Computed values

With r2SCAN meta-GGA, we obtain for HgCu2GeTeS3 (Cm) a computed band-gap energy of 0.20 eV.

Calculations on half-Heusler ZnLiSb with r2SCAN meta-GGA yield a computed band-gap energy of 0.84 eV.

With DD-r²SCANH with spin-orbit coupling, we obtain for Zn2As2O7 (C2/c) a computed band-gap energy of 5.76 eV.

Calculations on Zn2Rb2SbAs (Pmmn) with HSE06 hybrid DFT yield a computed band-gap energy of 0.97 eV.

Calculations on Ta2Ba4Se9 (C2/c) with G0W0 with spin-orbit coupling yield a computed band-gap energy of 1.99 eV.

With HSEsol, we obtain for Zn30GeTe24S5 (C2) a computed band-gap energy of 0.62 eV.

With HSE06 hybrid DFT, we obtain for Ga2BAs3 (P42/mnm) a computed band-gap energy of 1.08 eV.

Calculations on HfY2N3 (Immm) with r2SCAN meta-GGA yield a computed band-gap energy of 0.00 eV.